First-principles data

| crystal | space group | system | functional | remark | result |
|---|---|---|---|---|---|
| CsNa₂Cl₃ | P3̄m1 | - | PET-OMAD-S (machine-learned potential) | - | elastic constant C44 15.23 GPa; νH 0.271; polycrystalline longitudinal sound velocity 3.498 km/s; transverse elastic wave velocity in the polycrystal 1.961 km/s; θD from the mean sound velocity 215.9 K |
| Ca₅Ga₄Pb | P4/mmm | - | PET-OMat-S (machine-learned potential) | doubtful: it relaxed to a cell whose proportions differ from the given one's by over 8% | elastic constant C44 33.09 GPa; νH 0.269; polycrystalline longitudinal sound velocity 3.786 km/s; transverse elastic wave velocity in the polycrystal 2.128 km/s; θD from the mean sound velocity 238.2 K |
| TiCu₂Al | P4/mmm | - | EAM (force field) | doubtful: it relaxed to a cell whose proportions differ from the given one's by over 8% | elastic constant C44 57.26 GPa; νH 0.334; polycrystalline longitudinal sound velocity 4.456 km/s; transverse elastic wave velocity in the polycrystal 2.226 km/s; θD from the mean sound velocity 303.8 K |
| full-Heusler TiRu₂Ga | - | - | PBEsol | - | elastic constant C44 112.9 GPa; νH 0.317; polycrystalline longitudinal sound velocity 6.153 km/s; transverse elastic wave velocity in the polycrystal 3.183 km/s; θD from the mean sound velocity 443.2 K |
| ScAgZn₂ | Fm3̄m | - | PBEsol | - | elastic constant C44 72.27 GPa; νH 0.317; polycrystalline longitudinal sound velocity 4.579 km/s; transverse elastic wave velocity in the polycrystal 2.373 km/s; θD from the mean sound velocity 313.6 K |
| FePd₆Pt | P4/mmm | - | PET-OMat-S (machine-learned potential) | - | elastic constant C44 83.25 GPa; νH 0.315; polycrystalline longitudinal sound velocity 4.194 km/s; transverse elastic wave velocity in the polycrystal 2.179 km/s; θD from the mean sound velocity 294.6 K |
| Y₆FeAs₂ | P6̄2m | - | PBEsol | - | elastic constant C44 50.37 GPa; νH 0.266; polycrystalline longitudinal sound velocity 4.401 km/s; transverse elastic wave velocity in the polycrystal 2.485 km/s; θD from the mean sound velocity 287.2 K |
| Mg₂Cd₃Te₅ | I4̄m2 | - | CHGNet 0.3.0 (machine-learned potential) | - | elastic constant C44 4.50 GPa; νH 0.453; polycrystalline longitudinal sound velocity 2.942 km/s; transverse elastic wave velocity in the polycrystal 0.866 km/s; θD from the mean sound velocity 89.49 K |
| ZrMnNi₆ | P4/mmm | - | MACE-MPA-0 (machine-learned potential) | - | elastic constant C44 115.8 GPa; νH 0.296; polycrystalline longitudinal sound velocity 6.064 km/s; transverse elastic wave velocity in the polycrystal 3.262 km/s; θD from the mean sound velocity 468.1 K |
| CoPtSi | P6₃/mmc | - | SevenNet-l3i5 (machine-learned potential) | - | elastic constant C44 60.52 GPa; νH 0.407; polycrystalline longitudinal sound velocity 5.289 km/s; transverse elastic wave velocity in the polycrystal 2.094 km/s; θD from the mean sound velocity 303.3 K |
| Y3PdNiCuGa3 | P-6 | on the lattice of Y3PdNiCuAl3 | SevenNet-0 (machine-learned potential) | - | elastic constant C44 16.99 GPa; νH 0.417; polycrystalline longitudinal sound velocity 3.844 km/s; transverse elastic wave velocity in the polycrystal 1.447 km/s; θD from the mean sound velocity 182.1 K |
| MoIr₇ | P6̄m2 | constrained to the MoCo₇ lattice | PBEsol | - | elastic constant C44 333.2 GPa; νH 0.338; polycrystalline longitudinal sound velocity 8.019 km/s; transverse elastic wave velocity in the polycrystal 3.970 km/s; θD from the mean sound velocity 601.2 K |
| Ca₂FeNi₃P₄ | P4̄m2 | - | PET-OMat-S (machine-learned potential) | not the ground state | elastic constant C44 69.76 GPa; νH 0.281; polycrystalline longitudinal sound velocity 6.153 km/s; transverse elastic wave velocity in the polycrystal 3.398 km/s; θD from the mean sound velocity 461.9 K |
| La₃Ta₂N₅O₂ | I4/mmm | - | MACE-MPA-0 (machine-learned potential) | - | elastic constant C44 71.03 GPa; νH 0.301; polycrystalline longitudinal sound velocity 5.900 km/s; transverse elastic wave velocity in the polycrystal 3.150 km/s; θD from the mean sound velocity 430.4 K |
| BeCdHgSe₃ | P3m1 | - | MACE-MPA-0 (machine-learned potential) | - | elastic constant C44 13.76 GPa; νH 0.363; polycrystalline longitudinal sound velocity 3.430 km/s; transverse elastic wave velocity in the polycrystal 1.591 km/s; θD from the mean sound velocity 180.5 K |
| CoLa₂C₂ | I4/mmm | - | MACE-MPA-0 (machine-learned potential) | - | elastic constant C44 16.88 GPa; νH 0.345; polycrystalline longitudinal sound velocity 4.491 km/s; transverse elastic wave velocity in the polycrystal 2.183 km/s; θD from the mean sound velocity 275.5 K |
| CdZn₂Se₃ | P3m1 | - | Stillinger-Weber (force field) | - | elastic constant C44 24.13 GPa; νH 0.294; polycrystalline longitudinal sound velocity 4.312 km/s; transverse elastic wave velocity in the polycrystal 2.331 km/s; θD from the mean sound velocity 267.4 K |
| ZrHfSi | I4/mmm | constrained to the ZrTiSi lattice | PET-OMat-S (machine-learned potential) | - | elastic constant C44 72.38 GPa; νH 0.325 |
| Au₈Li | I4/mmm | - | MACE-MPA-0 (machine-learned potential) | - | elastic constant C44 31.00 GPa; νH 0.412; polycrystalline longitudinal sound velocity 3.002 km/s; transverse elastic wave velocity in the polycrystal 1.163 km/s; θD from the mean sound velocity 150.9 K |
| SnGe₅N₈ | F4̄3m | constrained to the SnSi₅N₈ lattice | r2SCAN | - | elastic constant C44 249.3 GPa; νH 0.322; polycrystalline longitudinal sound velocity 9.224 km/s; transverse elastic wave velocity in the polycrystal 4.731 km/s; θD from the mean sound velocity 757.1 K |
| In₂B₂P₃Sb | R3m | - | PET-MAD-S 1.6 (machine-learned potential) | - | elastic constant C44 32.87 GPa; νH 0.280; Vickers hardness (empirical model) 6.413 GPa; polycrystalline longitudinal sound velocity 5.372 km/s; transverse elastic wave velocity in the polycrystal 2.968 km/s; θD from the mean sound velocity 362.4 K |
| BeSc₂SiN₄ | I4̄2m | constrained to the BeAl₂SiN₄ lattice | r2SCAN | - | elastic constant C44 -63.20 GPa |
| RhCo6Pd | P-6m2 | - | PET-OMat-S (machine-learned potential) | - | elastic constant C44 76.93 GPa; νH 0.268; polycrystalline longitudinal sound velocity 5.057 km/s; transverse elastic wave velocity in the polycrystal 2.846 km/s; θD from the mean sound velocity 412.6 K |
| WPd₄ | I4/m | - | SevenNet-l3i5 (machine-learned potential) | - | elastic constant C44 72.28 GPa; νH 0.374; polycrystalline longitudinal sound velocity 4.532 km/s; transverse elastic wave velocity in the polycrystal 2.030 km/s; θD from the mean sound velocity 275.3 K |
| Zr6GaSi | P-6m2 | - | PET-OMAD-S (machine-learned potential) | - | elastic constant C44 48.28 GPa; νH 0.394 |
| Ti₅AlC₂ | P6̄m2 | - | PET-OMAD-S (machine-learned potential) | - | elastic constant C44 63.49 GPa; νH 0.244; polycrystalline longitudinal sound velocity 7.274 km/s; transverse elastic wave velocity in the polycrystal 4.234 km/s; θD from the mean sound velocity 583.9 K |
| Al5SiS4 | I4/m | - | PET-OMAD-S (machine-learned potential) | - | elastic constant C44 36.76 GPa; νH 0.241; polycrystalline longitudinal sound velocity 6.181 km/s; transverse elastic wave velocity in the polycrystal 3.609 km/s; θD from the mean sound velocity 465.3 K |
| kesterite CZSiS | I4̄ | constrained to the Cu₂ZnGeS₄ lattice | PET-MAD-S 1.6 (machine-learned potential) | - | elastic constant C44 46.64 GPa; νH 0.289; polycrystalline longitudinal sound velocity 5.377 km/s; transverse elastic wave velocity in the polycrystal 2.931 km/s; θD from the mean sound velocity 367.6 K |
| Y4AgZn | P4/mmm | - | MACE-MPA-0 (machine-learned potential) | - | elastic constant C44 31.51 GPa; νH 0.284; polycrystalline longitudinal sound velocity 3.906 km/s; transverse elastic wave velocity in the polycrystal 2.145 km/s; θD from the mean sound velocity 236.9 K |
| Ba2PtNi3 | R-3m | - | MACE-MPA-0 (machine-learned potential) | - | elastic constant C44 19.74 GPa; νH 0.360; polycrystalline longitudinal sound velocity 3.318 km/s; transverse elastic wave velocity in the polycrystal 1.551 km/s; θD from the mean sound velocity 192.1 K |
| BaPtTeO₆ | P312 | - | MACE-MPA-0 (machine-learned potential) | - | elastic constant C44 33.64 GPa; νH 0.310; polycrystalline longitudinal sound velocity 4.689 km/s; transverse elastic wave velocity in the polycrystal 2.460 km/s; θD from the mean sound velocity 324.6 K |
| CsIrS₂ | R3m | - | MACE-MPA-0 (machine-learned potential) | - | elastic constant C44 28.21 GPa; νH 0.267; polycrystalline longitudinal sound velocity 4.135 km/s; transverse elastic wave velocity in the polycrystal 2.332 km/s; θD from the mean sound velocity 270.2 K |